BaSn2O5 in Pnma
functional: HSE06
calculated smallest valence-to-conduction band separation at the same k-point: 3.53 eV
calculated band-gap energy (incl. SOC): 3.44 eV
mass density: 6.32 g/cm3
E$_{hull}$ (compound itself excluded from the hull): 63 meV per atom

LiSc$_{3}$Ru$_{2}$ in #123
functional: r²SCAN
calculated band-gap energy: 0.00 eV

strontium gallate (SrGa$_{2}$O$_{4}$) in #14, Ni-on-Ga substitution
functional: r2SCAN, against HSE06's band edges
donor ionisation energy (E$_{C}$ − E$_{D}$): 3.73 eV
acceptor transition level relative to the valence band maximum: 3.11 eV
min(E$_{T}$ − E$_{V}$, E$_{C}$ − E$_{T}$) for the deepest defect level: 1.83 eV

LiInGe2O6 in C2/c
functional: r²SCAN
compression modulus: 93 GPa